DFT results

P-site-doped InP (F-43m) with 6.1×10²⁰ Bi atoms per cm³ (3.12% of that sublattice), periodic doping, neutral charge state, lattice vectors held at pristine r2SCAN+rVV10 values, SOC off by HSE06 on r²SCAN geometries (remark: not checked against measurements) -> mean energy of the Bi p level in the valence band (above the valence band edge) -0.75 eV, bottom of the Bi p level in the valence band (above the valence band edge) -0.75 eV, top of the Bi p level in the valence band (above the valence band edge) -0.75 eV, filling of the Bi p level in the valence band 100 %, share on Bi of the Bi p level in the valence band 26 %
InAs (space group F-43m) doped with Bi to 1.1×10²¹ cm⁻³ (6.25% substitution of As), periodic doping, neutral charge state, lattice vectors held at pristine r2SCAN+rVV10 values, SOC off by TASK on r²SCAN geometries (remark: not checked against measurements) -> mean energy of the Bi p level in the valence band (above the valence band edge) -0.94 eV, bottom of the Bi p level in the valence band (above the valence band edge) -1.18 eV, top of the Bi p level in the valence band (above the valence band edge) -0.80 eV, filling of the Bi p level in the valence band 100 %, share on Bi of the Bi p level in the valence band 28 %